Q: What does r2SCAN give for Co<sub>6</sub>Hf<sub>3</sub>B<sub>3</sub>Si<sub>2</sub>Ge (space group Fmm2, orthorhombic)?
A: The energy of formation is -0.58 eV per atom.

Q: What does HSE12s give for lead on the tin site (Pb<sub>Sn</sub>) in SnGaRu<sub>2</sub>Sc<sub>4</sub> (space group R-3m, rhombohedral) (1 of 4 replaced)?
A: The density of states within about 0.4 eV of the Fermi level is 0.408 states/eV per atom.